Computed values

Ru (P63/mmc), Cu-S pair (Cu on Ru's site and S on Ru's site), 96-site supercell, 2.99 Å apart, on lattice sites 2.65 Å apart, sharing 2 host neighbours by r2SCAN (remark: this method missed its lab check on indium's pairs in Cu and Ag) → binding energy of the complex (positive if association is favoured) 0.393 eV
Mo (Im-3m), F-N pair (F off-centre on a vacant Mo site and interstitial N), 108-site supercell by r2SCAN (remark: not checked against measurements; may include binding to the vacancy beside F; the interaction reaches far, so further shells and periodic images may matter) → E_b of the most stable configuration found (E_b > 0 for attraction) 1.903 eV